[DFT-r2SCAN] Zn2Cu4Sr (space group Pnma): volume per atom = 16 Å^3/atom